## LiMg2 (space group P63/mmc, No. 194), (0001) facet, 7.6 Å thick
PBE results
mean nearest-neighbour distance: 3.103 Å
film thickness t from the outermost nuclear positions: 5.029 Å
minimum nearest-neighbour distance: 3.103 Å

## ordered Ge0.5Si0.5O2 (space group C2221, No. 20), (110) facet, 15.0 Å thick
r²SCAN results
mean nearest-neighbour distance: 1.636 Å
film thickness t from the outermost nuclear positions: 13.85 Å
minimum nearest-neighbour distance: 1.593 Å